compound  case  method  shortest nonbonded distance from adsorbate H to surface S [Å]
EtOH adsorbed on a free monolayer of MoS2, with one top S in 16 missing  molecular adsorption, coverage 0.72 nm⁻²  r2SCAN+rVV10  2.79